Simulation summary

When the reaction Si3H8(g) + H* → SiH3* + Si2H6(g) (exchange with a surface group; the molecule's Si atom gives one of its own H atoms to the leaving group, and takes the surface's) at a surface Si atom on H-terminated Si(001)-(2×1) under −3.0% in-plane strain (surface cell area 2.22 nm²) is calculated with r²SCAN+rVV10 (remark: not checked against measurements; a higher saddle may lie on the way; a lower path may exist), the activation barrier (from the adsorbed state) is 1.92 eV, the transition-state energy (relative to the separated reactants) is 1.54 eV, the reverse barrier (from the adsorbed products) is 2.04 eV and the overall barrier (largest rise from any state to a later one, desorption included) is 1.92 eV.
When the etch step (*O)3Si(OH) + HCl(g) → (*O)2SiCl(OH) + *OH (HCl breaking the Si-O back bond) on hydroxylated α-cristobalite SiO₂(101) with 4.9 single silanols per nm² (surface unit cell of 1.63 nm²) is calculated with ωB97M-V//r²SCAN+rVV10 (remark: r2SCAN+rVV10 missed its lab check on barriers), the activation barrier (from the adsorbed state) is 1.29 eV, the transition-state energy (relative to the separated reactants) is 0.96 eV, the reverse barrier is 0.10 eV and the overall barrier (largest rise from any state to a later one) is 1.29 eV.